YMg2TaO6 (Pc)
functional: r2SCAN
high-frequency dielectric constant: 3.96
frequency of the lowest-lying optic mode at the zone centre: 84 1/cm
max. Gamma-point phonon frequency (incl. LO/TO splitting): 799 1/cm

Ba₇Cu₈PtSi₁₆O₄₈ (P1, no. 1)
functional: HSE06
high-frequency dielectric constant: 2.90

MoTe2O7 (Pmn21)
functional: r2SCAN
high-frequency dielectric constant: 4.48

cubic pyrochlore Sc₂Ge₂O₇
functional: r2SCAN
high-frequency dielectric constant: 4.41
frequency of the lowest-lying optic mode at the zone centre: -19 1/cm
max. Gamma-point phonon frequency (incl. LO/TO splitting): 836 1/cm

two-layer pseudowollastonite (CaSiO₃)
functional: r2SCAN
high-frequency dielectric constant: 2.72
frequency of the lowest-lying optic mode at the zone centre: 77 1/cm
max. Gamma-point phonon frequency (incl. LO/TO splitting): 1171 1/cm

NiWO₄ (P2/c, no. 13)
functional: HSE06, on the structure from r2SCAN+U
high-frequency dielectric constant: 4.94

Sc₂TiO₅ (Cmcm, no. 63)
functional: HSE06
high-frequency dielectric constant: 4.06
frequency of the lowest-lying optic mode at the zone centre: 103 1/cm
max. Gamma-point phonon frequency (incl. LO/TO splitting): 878 1/cm

GaAl₃O₆ (Pc, no. 7)
functional: r2SCAN
high-frequency dielectric constant: 3.43
frequency of the lowest-lying optic mode at the zone centre: 177 1/cm
max. Gamma-point phonon frequency (incl. LO/TO splitting): 850 1/cm

half-Heusler ZrRuTe
functional: r2SCAN
high-frequency dielectric constant: 15.70
frequency of the lowest-lying optic mode at the zone centre: 181 1/cm
max. Gamma-point phonon frequency (incl. LO/TO splitting): 267 1/cm

Ca2Sb2O7 (Fd-3m)
functional: HSE06
high-frequency dielectric constant: 3.59
frequency of the lowest-lying optic mode at the zone centre: 139 1/cm
max. Gamma-point phonon frequency (incl. LO/TO splitting): 827 1/cm

Lu2MgHfO6 (P21/c)
functional: r2SCAN
high-frequency dielectric constant: 4.05
frequency of the lowest-lying optic mode at the zone centre: 69 1/cm
max. Gamma-point phonon frequency (incl. LO/TO splitting): 704 1/cm